We ran r2SCAN+rVV10 on Fm-3m Au(100) on Fm-3m CsF(100) and found that its closest atomic contact across the interface is 3.88 Å and its dipole potential step across the interface is 0.634 eV.

We ran r2SCAN+rVV10 with HSE06 band edges on the hexagonal MoP(10-11)/cubic Li<sub>2</sub>O(111) interface, coincidence cell 2 (remark: this method failed a lab check: a barrier's change between two metals on one substrate) and found that its n-type Schottky barrier height is 3.39 eV and its p-type Schottky barrier height is 3.28 eV.

We ran r2SCAN+rVV10 on rhombohedral Sb<sub>2</sub>Te<sub>2</sub>Se(0001) on a hexagonal WSe<sub>2</sub>(0001) substrate and found that its W<sub>sep</sub> is 0.269 J/m², its closest atomic contact across the interface is 3.67 Å and its dipole potential step across the interface is 0.0528 eV.

When trigonal Ta<sub>2</sub>C(01-11) on a cubic CuBr(110) substrate is calculated with r2SCAN+rVV10 (remark: this method failed a lab check: work of separation), the W<sub>sep</sub> is 1.63 J/m².